Se1 Te1 W1, two-dimensional structure, two monolayers in the same orientation, tellurium above selenium; PBE+D3(BJ); calculated minimum direct band gap: 0.950 eV